Simulation summary

- ScPb2TaO6 (space group Amm2): HSE06+BSE refractive index at λ = 589 nm from the Bethe–Salpeter equation 2.551 [observed: ScPb2TaO6 (perovskite): refractive index = 2.589 (single crystal, at 457 nm, prism critical angle)]
- K2Mg2Si2O7 (space group P-31m): G0W0+BSE refractive index at λ = 589 nm from the Bethe–Salpeter equation 1.689
- Y2ZnGeN4 (space group I-4): HSE06+BSE refractive index at λ = 589 nm from the Bethe–Salpeter equation 2.613
- AlN (space group R3m): HSE06+BSE refractive index at λ = 589 nm from the Bethe–Salpeter equation 2.173 [observed: AlN (wurtzite, P63mc): refractive index = 2.1 (at 555 nm, 300 K)]
- CsInSe2 (space group C2/c): G0W0+BSE refractive index at λ = 589 nm from the Bethe–Salpeter equation 2.201
- SrZnGa2O5 (space group C2): G0W0+BSE refractive index at λ = 589 nm from the Bethe–Salpeter equation 2.018
- rock-salt MgS (space group Fm-3m): HSE06+BSE refractive index at λ = 589 nm from the Bethe–Salpeter equation 2.579 [observed: refractive index = 2.27 (halite structure, at 589 nm)]
- CaTl2I4 (space group C2/m), -3.6% uniaxial strain along [010]: G0W0+BSE refractive index at λ = 589 nm from the Bethe–Salpeter equation 2.303
- Hf3ZrO8 (space group P-4m2), -2.25% biaxial strain in the (100) plane, other dimensions held: HSE06+BSE refractive index at λ = 589 nm from the Bethe–Salpeter equation 2.293
- Lu2Ge2O7 (space group C2/m), on the lattice of Sc2Ge2O7: HSE06+BSE refractive index at λ = 589 nm from the Bethe–Salpeter equation 1.900
- MgSnO3 (space group C2/m): HSE06+BSE refractive index at λ = 589 nm from the Bethe–Salpeter equation 1.957
- monoclinic CaSi2O5: HSE06+BSE refractive index at λ = 589 nm from the Bethe–Salpeter equation 1.765
- Sr2SnO4 (space group Cmce): HSE06+BSE refractive index at λ = 589 nm from the Bethe–Salpeter equation 1.970
- LaZrPO6 (space group P312): HSE06+BSE refractive index at λ = 589 nm from the Bethe–Salpeter equation 1.994
- Ba2ScAsO6 (space group Fm-3m): G0W0+BSE refractive index at λ = 589 nm from the Bethe–Salpeter equation 2.103
- Mg2SnSiN4 (space group I-42m): HSE06+BSE refractive index at λ = 589 nm from the Bethe–Salpeter equation 2.333
- BeZnSe2 (space group P-4m2), +1% uniaxial strain along [001]: HSE06+BSE refractive index at λ = 589 nm from the Bethe–Salpeter equation 2.736
- CaTl2Br4 (space group C2/m): HSE06+BSE refractive index at λ = 589 nm from the Bethe–Salpeter equation 2.307
- FrAu3S2 (space group P-3m1): HSE06+BSE refractive index at λ = 589 nm from the Bethe–Salpeter equation 2.668
- LiNbO3-type ZnSnO3 (space group R3c): G0W0+BSE refractive index at λ = 589 nm from the Bethe–Salpeter equation 2.119
- K2NaInI4 (space group P2/m): HSE06+BSE refractive index at λ = 589 nm from the Bethe–Salpeter equation 2.280
- Y2InBiO7 (space group Ama2): G0W0+BSE refractive index at λ = 589 nm from the Bethe–Salpeter equation 2.170
- BaSrAl2Ga2O8 (space group P-3), +1% biaxial strain in the (0001) plane, other dimensions held: HSE06+BSE refractive index at λ = 589 nm from the Bethe–Salpeter equation 1.855
- SrAl4O7 (space group C2/c), -1% biaxial strain in the (001) plane: HSE06+BSE refractive index at λ = 589 nm from the Bethe–Salpeter equation 1.718 [observed: unstrained SrAl4O7 (C2/c): refractive index = 1.614 (at 589 nm, least principal value)]